Q: What does HSE06 on r2SCAN geometries give for an O atom (bonded to 1 In and 2 Ga; 3.18 Å from the defect) at interstitial H (charge -1; as H on metal; nearest metals In at 1.9 Å, Zn at 1.9 Å, In at 2.3 Å, Ga at 3.1 Å and In at 3.3 Å) in low-density amorphous InGaZnO4 (4.75 g/cm³) (remark: such values missed their lab check; a learned potential made the glass; usually not the lowest form at this charge; includes a lasting rearrangement of the glass)?
A: The quadrupole coupling C_Q of ¹⁷O is 6.28 MHz.